{"compound": "AlPtRuZn", "space_group": "F-43m", "method": "r2SCAN meta-GGA", "nearest neighbours (Pt–Al) [Å]": 2.60, "nearest neighbours (Ru–Zn) [Å]": 2.60}
{"compound": "BaCo4Sb12 skutterudite", "method": "r2SCAN meta-GGA", "nearest neighbours (Co–Sb) [Å]": 2.58, "nearest neighbours (Ba–Sb) [Å]": 3.47}
{"compound": "O6SrTi2Zn", "space_group": "C2/c", "method": "r2SCAN meta-GGA", "nearest neighbours (Ti–O) [Å]": 1.78, "nearest neighbours (Zn–O) [Å]": 1.92, "nearest neighbours (Sr–O) [Å]": 2.51}
{"compound": "AuSn", "space_group": "Pnma", "method": "r2SCAN meta-GGA", "nearest neighbours (Au–Sn) [Å]": 2.82}
{"compound": "MoSe3TeW", "space_group": "P3m1", "method": "r2SCAN+rVV10", "nearest neighbours (Mo–Se) [Å]": 2.54, "nearest neighbours (W–Se) [Å]": 2.54, "nearest neighbours (Mo–Te) [Å]": 2.69}
{"compound": "Ag2O5S2Sc2Sr3", "space_group": "I4/mmm", "method": "r2SCAN meta-GGA", "nearest neighbours (Sc–O) [Å]": 1.97, "nearest neighbours (Sr–O) [Å]": 2.54, "nearest neighbours (Ag–S) [Å]": 2.68}
{"compound": "Cu2Pd3V", "space_group": "P4/mmm", "method": "r2SCAN meta-GGA", "nearest neighbours (Pd–Cu) [Å]": 2.59, "nearest neighbours (V–Pd) [Å]": 2.69}
{"compound": "Au4Cs7F", "space_group": "C2/m", "method": "r2SCAN meta-GGA", "nearest neighbours (Cs–F) [Å]": 2.78, "nearest neighbours (Cs–Au) [Å]": 3.61}
{"compound": "Mg2IBr3", "space_group": "P-3m1", "method": "r2SCAN+rVV10", "nearest neighbours (Mg–Br) [Å]": 2.69, "nearest neighbours (Mg–I) [Å]": 2.87}
{"compound": "Zr2MoRu5B2", "space_group": "P4/mbm", "method": "r2SCAN meta-GGA", "nearest neighbours (Ru–B) [Å]": 2.22, "nearest neighbours (Mo–Ru) [Å]": 2.64, "nearest neighbours (Zr–B) [Å]": 2.70}
{"compound": "CuKS3Sc", "space_group": "P21/m", "method": "r2SCAN meta-GGA", "nearest neighbours (Cu–S) [Å]": 2.27, "nearest neighbours (Sc–S) [Å]": 2.55, "nearest neighbours (K–S) [Å]": 3.17}
{"compound": "Ca2CoC", "space_group": "I-42d", "method": "r2SCAN meta-GGA", "nearest neighbours (Co–C) [Å]": 1.81, "nearest neighbours (Ca–C) [Å]": 2.57}
{"compound": "Al4Ga3Sr2Zn", "space_group": "P-4m2", "method": "r2SCAN meta-GGA", "nearest neighbours (Ga–Al) [Å]": 2.57, "nearest neighbours (Zn–Al) [Å]": 2.61, "nearest neighbours (Sr–Al) [Å]": 3.34}
{"compound": "CaMg2Rh", "space_group": "Pnma", "method": "r2SCAN meta-GGA", "nearest neighbours (Mg–Rh) [Å]": 2.72, "nearest neighbours (Ca–Rh) [Å]": 2.92}
{"compound": "YTi2CoIr", "space_group": "I4mm", "method": "r2SCAN meta-GGA", "nearest neighbours (Co–Ir) [Å]": 2.38, "nearest neighbours (Ti–Co) [Å]": 2.43, "nearest neighbours (Y–Ir) [Å]": 3.15}
{"compound": "B2 CdDy", "method": "r2SCAN meta-GGA", "nearest neighbours (Dy–Cd) [Å]": 3.22}
{"compound": "BaIrSn5", "space_group": "P4/mmm", "method": "r2SCAN meta-GGA", "nearest neighbours (Ir–Sn) [Å]": 2.82, "nearest neighbours (Ba–Sn) [Å]": 3.39}
{"compound": "F6OsRb", "space_group": "R-3", "method": "r2SCAN meta-GGA", "nearest neighbours (Os–F) [Å]": 1.89, "nearest neighbours (Rb–F) [Å]": 2.95}
{"compound": "Co2FeGeO6", "space_group": "R3", "method": "r2SCAN+U", "nearest neighbours (Ge–O) [Å]": 1.87, "nearest neighbours (Co–O) [Å]": 1.91, "nearest neighbours (Fe–O) [Å]": 1.94}
{"compound": "GaNiPt", "space_group": "Pnma", "method": "r2SCAN meta-GGA", "nearest neighbours (Ni–Ga) [Å]": 2.43, "nearest neighbours (Pt–Ga) [Å]": 2.56}
{"compound": "Ga3La2Si", "space_group": "Fmmm", "method": "r2SCAN meta-GGA", "nearest neighbours (Ga–Si) [Å]": 2.42, "nearest neighbours (La–Ga) [Å]": 3.30}
{"compound": "K2LiSbBr6", "space_group": "R-3", "method": "r2SCAN+rVV10", "nearest neighbours (Li–Br) [Å]": 2.71, "nearest neighbours (Sb–Br) [Å]": 2.80, "nearest neighbours (K–Br) [Å]": 3.25}
{"compound": "Li2P2Zr", "space_group": "P-3m1", "method": "r2SCAN meta-GGA", "nearest neighbours (Li–P) [Å]": 2.44, "nearest neighbours (Zr–P) [Å]": 2.69}
{"compound": "CsPbPdCl6", "space_group": "C2", "method": "r2SCAN+rVV10", "nearest neighbours (Pd–Cl) [Å]": 2.32, "nearest neighbours (Pb–Cl) [Å]": 2.87, "nearest neighbours (Cs–Cl) [Å]": 3.37}
{"compound": "EuN2Ti", "space_group": "Pmmn", "method": "r2SCAN meta-GGA", "nearest neighbours (Ti–N) [Å]": 1.87, "nearest neighbours (Eu–N) [Å]": 2.47}
{"compound": "Dy2Re3Si5", "space_group": "P4/mnc", "method": "r2SCAN meta-GGA", "nearest neighbours (Re–Si) [Å]": 2.46, "nearest neighbours (Dy–Si) [Å]": 2.84}
{"compound": "In3Mg3Rh2Ru", "space_group": "P-62m", "method": "r2SCAN meta-GGA", "nearest neighbours (Ru–In) [Å]": 2.71, "nearest neighbours (Rh–In) [Å]": 2.74, "nearest neighbours (Mg–Rh) [Å]": 2.86}
{"compound": "Pd2Au", "space_group": "I4/mmm", "method": "r2SCAN meta-GGA", "nearest neighbours (Pd–Pd) [Å]": 2.77, "nearest neighbours (Au–Au) [Å]": 2.81}
{"compound": "PSSc", "space_group": "P4/nmm", "method": "r2SCAN meta-GGA", "nearest neighbours (P–P) [Å]": 2.49, "nearest neighbours (Sc–S) [Å]": 2.61}
{"compound": "AlC2GeNb4", "space_group": "P-6m2", "method": "r2SCAN meta-GGA", "nearest neighbours (Nb–C) [Å]": 2.19, "nearest neighbours (Nb–Ge) [Å]": 2.71, "nearest neighbours (Nb–Al) [Å]": 2.86}
{"compound": "Au3MnPd6", "space_group": "Pbam", "method": "r2SCAN meta-GGA", "nearest neighbours (Mn–Pd) [Å]": 2.71, "nearest neighbours (Pd–Au) [Å]": 2.75}
{"compound": "EuMg2Bi2", "space_group": "P-3m1", "method": "r2SCAN+rVV10", "nearest neighbours (Mg–Bi) [Å]": 2.92, "nearest neighbours (Eu–Bi) [Å]": 3.37}